{"formula": "InFeNiO4", "sg": "R3m", "xc": "DFT-PBE", "formation energy [eV per atom]": -1.1}
{"formula": "GeSn3Si2N8", "sg": "C2", "case": "(001)-plane biaxial strain: -0.75%", "xc": "DFT-PBEsol", "computed direct band gap [eV]": 1.240}
{"formula": "Sn4S7Se", "sg": "P3m1", "xc": "PET-MAD-S 1.6+D3(BJ) (machine-learned potential)", "formation energy [eV per atom]": -0.6}
{"formula": "PtSi2C2Sn", "sg": "Imm2", "xc": "DFT-PBEsol", "remark": "doubtful: it includes the strain energy of another functional's geometry", "formation energy [eV per atom]": 0.0}
{"formula": "Pt2AlAuF12", "sg": "P-1", "xc": "DFT-PBEsol", "volume [Å^3/atom]": 13}
{"formula": "Sn2SSe", "sg": "R-3m", "case": "at 2 GPa", "xc": "DFT-PBE", "a [Å]": 4.164, "c-axis length [Å]": 20.36, "D_calc [g/cm3]": 5.678, "mean distance to the closest neighbouring atom [Å]": 2.923, "average Sn-site bond length (6 nearest neighbors) [Å]": 2.943}
{"formula": "AlNi2Ti", "sg": "Fm-3m", "xc": "DFT (LDA)", "remark": "without LO-TO splitting", "ω_max(Γ) [1/cm]": 336}
{"formula": "W4S7Te", "sg": "P3m1", "xc": "PET-OMAD-S+D3(BJ) (machine-learned potential)", "formation energy [eV per atom]": -0.9}
{"formula": "PtTa4C4Sn", "sg": "P3m1", "case": "at 1.5 GPa", "xc": "DFT-PBEsol", "volumetric strain [%]": -0.829}
{"formula": "ZrSnSe4", "sg": "I-4", "xc": "HSE06@PBE", "computed energy band gap [eV]": 1.9}
{"formula": "Zr3Ge3N8", "sg": "R3", "case": "(0001)-plane biaxial strain: -2%", "xc": "DFT-r2SCAN", "volume [Å^3/atom]": 12}
{"formula": "Ti2CN", "sg": "R-3m", "case": "ε_[1-100] = +1.5%, uniaxial", "xc": "PET-MAD-S 1.6 (machine-learned potential)", "strain energy per atom [meV per atom]": 2.789, "axial stress under uniaxial loading (tensile positive) [GPa]": 6.114}